Simulation summary

| compound | case | functional | remark | log10 of the site-normalised net rate (s⁻¹) at 150 °C, parallel reactions not considered | log10 of the site-normalised net rate (s⁻¹) at 250 °C, parallel reactions not considered | log10 of the site-normalised net rate (s⁻¹) at 350 °C, parallel reactions not considered |
|---|---|---|---|---|---|---|
| bare (0001) face of ruthenium | reaction [C2H3O2]* + Ru(tmm)(CO)3 → [C2H3O2]Ru(tmm)(CO)2* + CO (Ru(tmm)(CO)3 = tricarbonyl(trimethylenemethane)ruthenium) at a full inhibitor layer of acetic acid (bound by AcOH → C2H3O2* + ½ H2; 7.6 per nm²), 1.57 nm² surface unit cell, gas-phase pressure of 10 Pa | transition-state theory on r2SCAN+rVV10 | not checked against measurements; an unconfirmed saddle; with estimated vibrations | -24.8 | -20.3 | -17.2 |
| bare (110) face of tungsten | reaction MoCp2H2 → MoH(C5H5)2* + H* (MoCp2H2 = bis(cyclopentadienyl)dihydridomolybdenum) at a full inhibitor layer of bis(dimethylamino)dimethylsilane (bound by SiMe2(NMe2)2 → SiC4H12N* + C2H6N*; 1.3 per nm²), 1.48 nm² surface unit cell, gas-phase pressure of 10 Pa | transition-state theory on r2SCAN+rVV10 | not checked against measurements; assumes that the H is carried off; from a constrained structure, not a true saddle; the inhibitors move aside, over an unknown barrier; the top may be a constrained point on the way into the layer; with estimated vibrations | -16.2 | -13.3 | -11.2 |